First-principles data

| formula | case | functional | remark | log10 of the reaction rate per free site (s⁻¹) from the gas phase at 1 Torr and 100 °C | log10 of the reaction rate per free site (s⁻¹) from the gas phase at 1 Torr and 200 °C | log10 of the reaction rate per free site (s⁻¹) from the gas phase at 1 Torr and 300 °C | log10 of the reaction rate per free site (s⁻¹) from the gas phase at 1 Torr and 400 °C | log10 surface reaction rate constant (s⁻¹, from the adsorbed state, 100 °C) | log10 surface reaction rate constant (s⁻¹, from the adsorbed state, 200 °C) |
|---|---|---|---|---|---|---|---|---|---|
| α-cristobalite SiO₂(101) with a single-silanol surface concentration of 4.9 × 10¹⁴ cm⁻² | reaction O-AsCl2* + H2O → O-AsCl(OH)* + HCl (co-reactant's ligand exchange; following O-H* + AsCl3 → O-AsCl2* + HCl; the grafted As is bonded to one O of the surface), 1.63 nm² cell | transition-state theory on r2SCAN+rVV10 | this method missed its lab check on barriers; a higher saddle may lie on the way; the products lie above the transition state | -0.7 | -0.2 | 0.1 | 0.4 | 0.2 | 2.7 |